First-principles data

We ran DFT (r2SCAN) on an O atom (bonded to 4 Ga; 3.65 Å from the defect) at interstitial H (charge +1; as a hydroxyl; nearest metals Ga at 2.3 Å, Ga at 2.8 Å, Ga at 2.9 Å, Zn at 2.9 Å and Ga at 3.1 Å) in amorphous Ga-Zn-O with Ga:Zn = 5:1 (remark: such values missed their lab check; a learned potential made the glass) and found that its C_Q(¹⁷O) is 3.26 MHz and its electric-field-gradient (EFG) asymmetry η is 0.63.
When a pair made of an O-site vacancy and Y at the Zr position in ordered Hf0.5Zr0.5O2 (Pc, #7) (O site, CN = 1 Hf + 2 Zr, ⟨d⟩ = 2.11 Å, M = 1 μB (q = -2) and 0 μB (q = -3)) is calculated with HSE06 + one-dimensional multiphonon theory (remark: one charge is never the lowest (negative U); the pair isn't bound at some charges; such values missed their lab check badly, and real capture can be far faster), the direct multiphonon electron capture cross-section at 300 K, charge state -2 is 1.5e-18 cm², the direct multiphonon electron capture cross-section at 150 K, charge state -2 is 7.9e-20 cm², the direct multiphonon electron capture cross-section at 450 K, charge state -2 is 5.9e-18 cm², the direct multiphonon electron capture coefficient at 300 K for the defect in charge state -2 is 1.3e-11 cm³/s and the E_a of the electron capture cross section around 300 K, defect initially in charge state -2 is 0.10 eV.
When the ligand transfer O* + SiF4 → O-SiF3* + F*, which hands F to a top Mg atom (originally bonded to 5 O) on bare MgO(100) (1.41 nm² cell) is calculated with ωB97M-V//r2SCAN+rVV10 (remark: not checked against measurements; includes a rearrangement of the surface), the E(product) − E(separated reactants) is 0.15 eV.
When the reaction Sc(acac)3* → Sc(CH3C(O)CHC(CH2)O)(acac)2* + H* on Al/Sc-terminated Al3Sc(111) precovered with 10.3 Sc per nm² (2.03 nm² cell, acac: acetylacetonate) is calculated with optB88-vdW//rev-vdW-DF2 (remark: the same calculation in rev-vdW-DF2 missed its lab check on clean surfaces' barriers; the surface itself rearranges; it may split as it lands), the activation barrier relative to the adsorbed reactant is 0.66 eV.
We ran ωB97M-V//r2SCAN+rVV10 on SiHCl3/GaN(0001) with OH and H2O on the top-layer Ga atoms in a 3:1 ratio (undissociated, 0.95 molecules/nm²) (remark: not checked against measurements; the slab has an unscreened polarization field; the surface is metastable, as it has a lower form; at best metastable, as a reacted form is lower in r2SCAN+rVV10) and found that its adsorption energy (negative if bound) is -0.42 eV.
We ran r2SCAN+rVV10 on the SeWS/SWSe bilayer of Janus WSSe in the AbA BcB configuration (compressive normal stress of 4 GPa across the layers, letters run bottom to top, capital letters denote anions) (remark: not checked against measurements) and found that its van der Waals gap (distance between facing atomic planes) is 2.762 Å, its Δφ (electrostatic potential in vacuum, above minus below) is -119.3 mV, its frequency of the shearing vibration between rigid layers is 24.2 1/cm, its rigid-layer compressional mode frequency is 43.8 1/cm, its energy difference between the two topmost valence bands at K is 130 meV and its V_top − V_bottom (mean electrostatic potential at each layer's atoms) is -118.1 mV.
When a pair made of Ta at the Hf position and Sr at the Hf position in m-hafnium(IV) oxide (charge -2, spin 1/2, about C1 symmetry, nucleus: Hf with 7 O at 2.07 to 2.26 Å, 3.41 Å from the atom with the most spin) is calculated with hybrid DFT (HSE06), the Voronoi atomic spin population ρ is 0.009 electrons and the d-orbital spin population in the atom's PAW sphere is 0.009 electrons.
When gaseous SnH2(PMe3) (name: dihydrido(trimethylphosphine)tin) is calculated with binary-encounter-Bethe (BEB) theory on G0W0 levels//ωB97X-D3(BJ) (remark: not checked against measurements), the total ionisation cross section σ_ion for 8 eV electrons is 0.295 Å², the total ionisation cross section σ_ion for 10 eV electrons is 1.37 Å², the total ionisation cross section σ_ion for 12 eV electrons is 3.00 Å², the total ionisation cross section σ_ion for 15 eV electrons is 5.37 Å², the total ionisation cross section σ_ion for 20 eV electrons is 9.97 Å² and the total ionisation cross section σ_ion for 30 eV electrons is 15.7 Å².